DFT results

r2SCAN+D3(BJ) predicts that H2SeO4 in P2_12_12_1 (+1% uniaxial strain along [010]) has a strain-induced change in total energy of -0.026 meV/atom and an applied uniaxial stress (σ > 0 for tension) of 0.437 GPa.
SevenNet-0 (machine-learned potential) gives MgK2H4 in I4/mmm (+1.2% biaxial strain in the (001) plane) a strain-induced change in total energy of 0.838 meV/atom and an average in-plane stress (σxx + σyy)/2 (tensile > 0) of 0.693 GPa.
PET-MAD-S 1.6 (machine-learned potential) gives ordered In0.75Ga0.25Te in I422 (+1.5% biaxial strain in the (110) plane) a strain-induced change in total energy of 2.251 meV/atom and an average in-plane stress (σxx + σyy)/2 (tensile > 0) of 0.711 GPa.
rigid-ion Morse (force field) predicts that ordered Mg0.5Zn0.5O in C2/m (+2% uniaxial strain along [001]) has a strain-induced change in total energy of 3.015 meV/atom and an applied uniaxial stress (σ > 0 for tension) of 5.141 GPa.
EAM (force field) gives Co9MoTa2 in R-3m (+1.6% uniaxial strain along [0001]) a strain-induced change in total energy of 2.420 meV/atom and an applied uniaxial stress (σ > 0 for tension) of 3.987 GPa.
DFT (PBEsol) gives Mg3P2 (magnesium phosphide) in P-3m1 (-1% biaxial strain in the (0001) plane) a strain-induced change in total energy of 1.882 meV/atom and an average in-plane stress (σxx + σyy)/2 (tensile > 0) of -1.590 GPa.
GFN1-xTB (tight binding) gives B3PAs2 in Imm2 (+2.4% biaxial strain in the (100) plane, other dimensions held) a strain-induced change in total energy of 17.56 meV/atom and an average in-plane stress (σxx + σyy)/2 (tensile > 0) of 8.731 GPa.
DFT (PBEsol) gives TiSiO4 (titanium orthosilicate) in P2 (-3% uniaxial strain along [001]) a strain-induced change in total energy of 1.776 meV/atom and an applied uniaxial stress (σ > 0 for tension) of -1.161 GPa.